Calculated properties

[GGA-PBEsol] TaNb2Ge6 (space group C222), Hf substituting for Ta, 1 in 4: D(E) averaged from about 0.4 eV below to about 0.4 eV above E_F = 0.335 states/eV per atom
[r²SCAN] MoSi2-type Ti2Pd (space group I4/mmm), yttrium-on-titanium substitution (Y_{Ti}), site fraction 1/18: D(E) averaged from about 0.4 eV below to about 0.4 eV above E_F = 0.727 states/eV per atom
[GGA-PBEsol] LaScGa2 (space group Fm-3m), neutral gallium vacancy (V_{Ga}), 32 atoms per supercell: D(E) averaged from about 0.4 eV below to about 0.4 eV above E_F = 0.674 states/eV per atom
[vdW-DF-cx] RuCuZn2 (space group P4/mmm), neutral Ru vacancy, 32-atom cell: D(E) averaged from about 0.4 eV below to about 0.4 eV above E_F = 0.387 states/eV per atom